Computed values

| Formula | Method | Remark | Apparent activation energy relative to the gas-phase reactant [eV] |
|---|---|---|---|
| SiHI3* dissociation to SiHI2* and I* on NiSi(010) with mixed Ni/Si termination (indexed with b < a < c) | rev-vdW-DF2 | this method missed its lab check; a reactant or product has no intact minimum | -2.33 |